Computed values

Formula  Symmetry  System  Method  Remark  Result
the gas-phase reaction TiCp2Me2 + H2O → TiCpMe2(OH) + CpH  -  -  transition-state theory on ωB97M-V//PBE0-D3(BJ)  not checked against measurements; the barrier from the reactants' complex may be much higher  log10 of the effective first-order rate constant in s⁻¹ for 100 Pa of coreactant at 200 °C -8.0; log10 of the effective first-order rate constant in s⁻¹ for 100 Pa of coreactant at 300 °C -6.1; log10 of the effective first-order rate constant in s⁻¹ for 100 Pa of coreactant at 400 °C -4.7
monoclinic HfO2  P21/c  As on O's site, on the O site with 4 Hf neighbours at a mean 2.20 Å, net spin 0 μB at charge +3 and 1 μB at charge +2, in a metastable form at charge +2  DD-r²SCAN  it has rearranged away from the named sites; one charge is never the lowest (negative U)  trap level Et − Ev (3+/2+) 4.21 eV; trap depth Ec − Et (3+/2+) 2.37 eV
AlBr(N(CH3)2)2 adsorbed on the Al termination of γ-TiAl(110)  -  -  RPBE//rev-vdW-DF2  the same calculation in rev-vdW-DF2 missed its lab check on binding energies  harmonic Gibbs free energy of adsorption at 10 Pa and 200 °C 0.19 eV; harmonic Gibbs free energy of adsorption at 10 Pa and 300 °C 0.52 eV; harmonic Gibbs free energy of adsorption at 10 Pa and 400 °C 0.83 eV
Mo in place of one N atom in the top plane of the TiN(100) surface  -  optimized geometry has Mo off its nominal site  RPBE on rescaled rev-vdW-DF2 geometries  the same calculation in rev-vdW-DF2 missed its lab check on pure metals  substitution energy (Mo taken from solid Mo, N returned to gaseous NH3 minus 3/2 H2) 4.43 eV; energy of the impurity at this site relative to the same kind of site 4.3 Å deep (negative means more stable here) -4.59 eV